Computed values

When triclinic Ag5YTe4 in P-1 is calculated with r2SCAN+rVV10, the formation enthalpy is -0.46 eV atom⁻¹. When rhombohedral AlCdSbSe in R3m is calculated with r²SCAN, the formation enthalpy is -0.55 eV atom⁻¹. When tetragonal Pt23Ti3Mg2 in P4mm is calculated with r²SCAN, the formation enthalpy is -0.62 eV atom⁻¹. We ran r²SCAN on La2WN4 in Aea2 and found that its formation enthalpy is -1.36 eV atom⁻¹. We ran r²SCAN on rhombohedral IrLa2 in R-3m and found that its formation enthalpy is -0.69 eV atom⁻¹. We ran r²SCAN on monoclinic GeSi2O6 in C2 and found that its formation enthalpy is -2.60 eV atom⁻¹. We ran r²SCAN on cubic ZrTh3O8 in Pm-3m and found that its formation enthalpy is -3.99 eV atom⁻¹. We ran r2SCAN+rVV10 on orthorhombic AlMgSbTe in Pca2_1 and found that its formation enthalpy is -0.58 eV atom⁻¹. When In2Ga13RhO24 in P1 is calculated with r2SCANh, the formation enthalpy is -1.95 eV atom⁻¹. When cubic Mo3Sb in Pm-3n is calculated with r²SCAN, the formation enthalpy is 0.11 eV atom⁻¹. When monoclinic Sc4CsSe4S2 in P2/m is calculated with r²SCAN, the formation enthalpy is -1.99 eV atom⁻¹. We ran r2SCAN+rVV10 on trigonal Sb8O11 in P3m1 and found that its formation enthalpy is -1.36 eV atom⁻¹. We ran r²SCAN on orthorhombic CdSeS in Pmn2_1 and found that its formation enthalpy is -0.43 eV atom⁻¹. We ran HSE on monoclinic Al4Ga3SbAs6 in C2 and found that its formation enthalpy is -0.50 eV atom⁻¹. When orthorhombic Mo13C10 in Imm2 is calculated with GGA-PBEsol, the formation enthalpy is -0.10 eV atom⁻¹. We ran r²SCAN on rhombohedral BiBaO3 in R-3 and found that its formation enthalpy is -1.87 eV atom⁻¹.